{"compound": "YSc3Te8", "space_group": "C2", "method": "DFT (PBEsol)", "V/N [Å³ per atom]": 26.8}
{"compound": "Chevrel-phase NpMo6Se8", "method": "DFT (PBEsol)", "maximum atom-resolved spin moment [Bohr magnetons]": 3.497}